Calculated properties

Compound & Space group & Method & net magnetization [μB per atom] \\
\hline
perovskite potassium vanadium trifluoride & No. 221 & r²SCAN+rVV10 & 0.00 \\
Cs3CuBr2F3 & No. 12 & r2SCAN & 0.00 \\